Computed values

Q: What does MS-B86bl give for Nb3WC2N2 [P3m1]?
A: The density of states within about 0.2 eV of the Fermi energy is 0.232 states/eV per atom.

Q: What does rVV10 give for CB4Cl6O [R3m] (+3% shear strain between [11-20] and [0001]) (remark: doubtful: two programs disagree under rVV10)?
A: The average electron effective mass is 2.15 m_e.

Task: estimate the LDA (VWN) result for CuHf [Pm-3m].
Answer: calculated band gap 0.00 eV

Q: What does r²SCAN+rVV10 give for CrRu2Rh6 [C2/m]?
A: The volume per atom is 13.3 Å³ per atom.

Task: estimate the LDA+U result for NbOBr3 [Aem2] (on the lattice of VOBr3).
Answer: calculated band gap 1.43 eV

Task: estimate the GGA-PBEsol result for Mn2CoGe [P4/mmm].
Answer: density of states within about 0.2 eV of the Fermi energy 0.835 states/eV per atom, ⟨vF⟩ 2.227 10⁵ m/s, degree of spin polarisation around EF -23.91 %, isotropic shear modulus μ (Hill approximation) 99.88 GPa, Hill Young's modulus EH 257.6 GPa and c11 279.5 GPa

Q: What does EAM (force field) give for Ti4CoCu8Al3 [P4/mmm] (-0.8% biaxial strain in the (001) plane) (remark: doubtful: it relaxed to a cell whose proportions differ from the given one's by over 8%)?
A: The E(ε) − E(0) is 0.160 meV per atom and the average in-plane stress (σxx + σyy)/2 (tensile > 0) is -0.221 GPa.

Task: estimate the LDA result for InScBi [P4/nmm].
Answer: density of states within about 0.2 eV of the Fermi energy 0.918 states/eV per atom